Crystal & Symmetry & Functional & Result \\
\hline
Ba$_{3}$In$_{2}$O$_{6}$ (barium indium oxide) & I4/mmm, no. 139 & hybrid DFT (HSE06) & calculated lowest direct bandgap 2.86 eV \\
intermetallic Ba$_{2}$NiIr & Amm2, no. 38 & DFT (LDA) & formation enthalpy -0.09 eV/atom \\